First-principles data

We ran r2SCAN on monoclinic Gd3CoNi (C2/m) and found that its permittivity at 633 nm (ε1) is -1.1 and its permittivity at 633 nm (ε2) is 18.